initially bare monoclinic WO3(001), after adsorbing 5.5 HF per nm², removal of one surface atom as WO2F2(g), 1.08 nm² cell by RPBE//r2SCAN+rVV10 (remark: not checked against measurements; an upper bound) -> removal energy (at the easiest site found, with any ligands taken from the surface) 1.25 eV
amorphous InGaZnO_x (In/Ga/Zn molar ratio 1/3/6), In atom (bonded to 6 O at 2.07 to 2.36 Å), defect-free quenched configuration #7 by r2SCAN with semicore states (remark: such values missed their lab check, which had only other elements; a learned potential made the glass; the sign means little, as η is near 1) -> quadrupole coupling C_Q of ¹¹⁵In 247 MHz
isolated Co adatom on Cu(111) whose top layer contains Pt at a fraction of 1/4 by transition-state theory on PBEsol with r2SCAN+rVV10's prefactor (remark: not checked against measurements; the added element's arrangement is assumed) -> rate per path of hopping in the easiest direction (25 °C) 2.2e+08 s⁻¹, rate per path of hopping in the easiest direction (100 °C) 1.5e+09 s⁻¹, rate per path of hopping in the easiest direction (250 °C) 1.3e+10 s⁻¹, rate per path of hopping in the easiest direction (400 °C) 4.1e+10 s⁻¹
amorphous InGaZnO_x (In/Ga/Zn molar ratio 3/1/2), O atom (bonded to 2 In and 1 Ga; 3.32 Å from the defect) at an O vacancy (charge 0; the missing O was bonded to 2 In, 1 Ga and 1 Zn; nearest metals In at 1.7 Å, Ga at 1.8 Å, In at 2.7 Å, Zn at 2.7 Å and Ga at 3.6 Å) by r²SCAN (remark: not checked against measurements; a learned potential made the glass; with the core hole its sign may differ) -> initial-state O 1s binding-energy shift (relative to its element's mean in the defect-free film) -0.56 eV, initial-state O 1s binding-energy shift (relative to the same atom without the defect) -0.27 eV